Computed values

We ran DFT (r2SCAN) on Hg5PdPr(112) surface [No. 123] (remark: on (112), S next to Pr, H to Hg and Pr) and found that its energy barrier for H2S dissociation from the molecularly adsorbed state (r²SCAN) is 0.45 eV, its r2SCAN TS energy for H2S dissociation relative to the gas-phase molecule and clean surface is -0.16 eV and its final-state energy for H2S dissociation onto adjacent sites (r2SCAN) is -0.78 eV.